DFT results

PET-OMat-S (machine-learned potential) gives Sr2Zn4AlGaGe2 in Amm2 an E<sub>f</sub> of -0.4 eV per atom.
GGA-PBEsol gives Ag<sub>2</sub>GaScS<sub>4</sub> in I-4, No. 82 an electron effective mass of 0.90 m0.
HSE predicts that Ba<sub>2</sub>SrPbPt<sub>2</sub>O<sub>6</sub> in Cm, No. 8 (+1.6% biaxial strain parallel to (010)) has a distance from oxygen to the furthest atom in its first coordination sphere of 2.074 Å and a strain perpendicular to the (010) plane of -0.650 %.
N12-SX predicts that LiCaP in P63/mmc has a calculated direct band gap of 2.322 eV.
GGA-PBEsol gives MgCu<sub>2</sub>SnS<sub>4</sub> in P-42m, No. 111 a lowest q = 0 optical phonon frequency ν<sub>opt</sub> (minus sign if imaginary) of 63.94 cm⁻¹, a lattice thermal conductivity at 300 K, averaged over x, y and z of 7.599 W/(m·K), a κ<sub>L</sub> (⊥ c, 300 K) of 8.079 W/(m·K), a lattice contribution to the c-axis thermal conductivity at 300 K of 6.637 W/(m·K) and a directionally averaged lattice thermal conductivity at 300 K without isotope scattering of 7.720 W/(m·K).
HSE predicts that RbAgH<sub>3</sub> in I4/mmm, No. 139 (remark: without LO-TO splitting) has a highest-frequency Γ mode without LO–TO splitting of 1756 cm⁻¹.
r²SCAN predicts that rubidium pentafluoroantimonate in Cmcm, No. 63 has a cell parameter a of 6.401 Å, a unit-cell edge length b of 13.67 Å, a c of 6.819 Å, a density ρ of 4.315 g/cc, a mean NN distance of 2.248 Å and an average bond length from Rb to its 5 closest atoms of 2.868 Å.
HSE03 gives ZrHf3C4 in Cmmm a calculated band gap of 0.0 eV.
LDA gives Ba<sub>4</sub>N<sub>2</sub>HBr in R-3m, No. 166 a directional harmonic mean hole mass ⟨1/m<sub>h</sub>*⟩⁻¹ of 1.352 m0.
GGA-PBEsol gives Na2PbGeBr6 in R3 (at 3 GPa) a lowest q = 0 optical phonon frequency ν<sub>opt</sub> (minus sign if imaginary) of 35.61 cm⁻¹, a ⟨ε<sub>∞</sub>⟩ of 5.163 and a polarization-averaged long-wavelength refractive index of 2.272.
BEEF-vdW predicts that RbTcF<sub>6</sub> in Fm-3m, No. 225 has a calculated band gap of 0.0 eV.
GGA-PBEsol predicts that Cd<sub>3</sub>Hg<sub>3</sub>Se<sub>5</sub>Te in P3m1, No. 156 ((10-10) in-plane biaxial strain of -1.5%, no out-of-plane cell relaxation) has a lowest q = 0 optical phonon frequency ν<sub>opt</sub> (minus sign if imaginary) of 14.20 cm⁻¹.
r²SCAN predicts that SnGeSiN<sub>4</sub> in Imma, No. 74 has an E<sub>f</sub> of -0.2 eV per atom.
r²SCAN predicts that Sr<sub>4</sub>SbCl<sub>5</sub> in Immm, No. 71 has a lowest q = 0 optical phonon frequency ν<sub>opt</sub> (minus sign if imaginary) of 47.89 cm⁻¹, a ⟨ε<sub>∞</sub>⟩ of 3.623 and a polarization-averaged long-wavelength refractive index of 1.903.
PET-OMat-S+D3(BJ) (machine-learned potential) predicts that AgBS2 in I-42d (-1% biaxial strain in the (001) plane) has a volume per atom of 16 Å3/atom.
r²SCAN predicts that CaBeZnTe<sub>3</sub> in P3m1, No. 156 has a density ρ of 4.482 g/cc, a mean NN distance of 2.621 Å, a cell parameter a of 4.322 Å, a c of 11.39 Å and a mean distance d<sub>avg</sub> of the 4 nearest atoms from the Ca site of 2.981 Å.
CAM-B3LYP predicts that LiNCO in R-3 has a calculated direct band gap of 9.502 eV.
PBEsol+D3(BJ) gives strontium disulfide in I4/mcm, No. 140 (P = 4.5 GPa) a volume per atom of 21 Å3/atom.
GGA-PBEsol gives GaAl<sub>2</sub>BP<sub>4</sub> in Pmm2, No. 25 a volume per atom of 18 Å3/atom.
LDA predicts that η-Hf<sub>3</sub>N<sub>2</sub> in R-3m, No. 166 has a density of states within about 0.2 eV of the Fermi energy of 0.389 states/eV per atom.
r²SCAN predicts that HfTaMo<sub>2</sub>C<sub>4</sub> in Cmmm, No. 65 has a volume per atom of 11 Å3/atom.
HSE gives GeSe2 in I4/mcm (on the lattice of PbSe2) a density of states within about 0.2 eV of the Fermi energy of 0.041 states/eV per atom.
GGA-PBEsol predicts that ScVO<sub>3</sub> in R3c, No. 161 has a net magnetization of 0.4 Bohr magnetons per atom.
r²SCAN predicts that Sc<sub>2</sub>NbZn in P4/mmm, No. 123 (in the unit cell of Sc<sub>2</sub>ZrZn) (remark: without LO-TO splitting) has a highest-frequency Γ mode without LO–TO splitting of 198 cm⁻¹.